La2BiO2 (space group I4/mmm), neutral Bi vacancy, 25-atom cell
functional: PBE
electronic DOS in a window of about ±0.4 eV centered on the Fermi energy: 0.219 states/eV per atom

Cu3Au-type HfRh₃, substitutional Ti impurity at the Hf site, 1 in 8
functional: PBEsol
electronic DOS in a window of about ±0.4 eV centered on the Fermi energy: 0.883 states/eV per atom

ordered InSe₀.₇₅S₀.₂₅ (space group #221)
functional: AM05
electronic DOS in a window of about ±0.4 eV centered on the Fermi energy: 0.462 states/eV per atom

ordered Ge₀.₅SiSn₀.₅C (space group #156), neutral missing Ge atom, 24-atom cell
functional: PBEsol
electronic DOS in a window of about ±0.4 eV centered on the Fermi energy: 0.169 states/eV per atom

ordered Hf₀.₅Zr₀.₅GeS₄ (space group #89), substitutional N impurity at the S site, 12.5% N
functional: PBE
electronic DOS in a window of about ±0.4 eV centered on the Fermi energy: 0.271 states/eV per atom

Au1 Sn2 (space group #61), neutral missing Sn atom (site 1 of 2), 24-atom cell
functional: PBEsol
electronic DOS in a window of about ±0.4 eV centered on the Fermi energy: 0.386 states/eV per atom

Ag1 W3 (space group #221)
functional: PBEsol
electronic DOS in a window of about ±0.4 eV centered on the Fermi energy: 0.575 states/eV per atom

Hf1 O1 Se7 Ta3 (space group #25)
functional: LDA
electronic DOS in a window of about ±0.4 eV centered on the Fermi energy: 0.430 states/eV per atom

Pd1 S6 Ta2, two-dimensional crystal
functional: PBE
electronic DOS in a window of about ±0.4 eV centered on the Fermi energy: 0.142 states/eV per atom

TaSiC2 (space group P63mc), neutral Li interstitial, 32-atom cell
functional: PBEsol
electronic DOS in a window of about ±0.4 eV centered on the Fermi energy: 0.354 states/eV per atom

Co4 Fe6 Ni1 Pt1 (space group #12)
functional: PBE
electronic DOS in a window of about ±0.4 eV centered on the Fermi energy: 0.948 states/eV per atom
spin polarisation near the Fermi level: -66.29 %
largest local magnetic moment (spin contribution): 2.855 μB

N6 Nb1 Ta2 V3 (space group #174)
functional: LAK
electronic DOS in a window of about ±0.4 eV centered on the Fermi energy: 0.180 states/eV per atom

Hf1 Si4 Ta1 (space group #12)
functional: revPBE
electronic DOS in a window of about ±0.4 eV centered on the Fermi energy: 0.392 states/eV per atom

AuCuSb (space group Pmm2)
functional: PBE+D3
electronic DOS in a window of about ±0.4 eV centered on the Fermi energy: 0.335 states/eV per atom

Cd1 Li3 (space group #221)
functional: PBE
electronic DOS in a window of about ±0.4 eV centered on the Fermi energy: 0.390 states/eV per atom
G_H: 10.36 GPa
polycrystalline Young's modulus (Hill): 26.87 GPa
ν (Hill average): 0.296

ordered Hf₁.₅Ti₁.₅CN₂ (space group #8), neutral missing Ti atom (next to 3 C and 3 N), 36-atom cell
functional: r2SCAN
electronic DOS in a window of about ±0.4 eV centered on the Fermi energy: 0.242 states/eV per atom

Cu1 Fe2 O6 Sr3 (space group #47), substitutional As impurity at the O site (site 1 of 4), 16.7% As
functional: PBEsol
electronic DOS in a window of about ±0.4 eV centered on the Fermi energy: 0.515 states/eV per atom
spin polarisation near the Fermi level: -47.09 %
total magnetic moment per cell: 5.453 μB
largest local magnetic moment (spin contribution): 2.699 μB

Ge2 Sn1 (space group #156), neutral Ge on the Sn site (site 2 of 2), 24-atom cell
functional: PBE+D3
electronic DOS in a window of about ±0.4 eV centered on the Fermi energy: 0.083 states/eV per atom

Al4 Cu1 Ru1 (space group #166), substitutional Ge impurity at the Al site (next to 1 Cu and 3 Ru), 1 in 16
functional: PBE
remark: doubtful: the average over energy may be far from the value at the Fermi level itself, and can even change the other way
electronic DOS in a window of about ±0.4 eV centered on the Fermi energy: 0.377 states/eV per atom

Ag2 Li3 Mg3 (space group #38), substitutional Au impurity at the Mg site (site 1 of 2), 16.7% Au
functional: TPSS
electronic DOS in a window of about ±0.4 eV centered on the Fermi energy: 0.363 states/eV per atom

B2 ZrRu (space group Pm-3m)
functional: r2SCAN+rVV10
electronic DOS in a window of about ±0.4 eV centered on the Fermi energy: 0.296 states/eV per atom

CoNi2Si6 (space group C2/m), neutral Co vacancy, 36-atom cell
functional: r2SCAN
electronic DOS in a window of about ±0.4 eV centered on the Fermi energy: 0.228 states/eV per atom

Al2 Th1 (space group #191), neutral missing Al atom, 36-atom cell
functional: r2SCAN
electronic DOS in a window of about ±0.4 eV centered on the Fermi energy: 0.379 states/eV per atom

Ca1 Ga1 (space group #63), substitutional Sn impurity at the Ga site, 12.5% Sn
functional: PBEsol
electronic DOS in a window of about ±0.4 eV centered on the Fermi energy: 0.554 states/eV per atom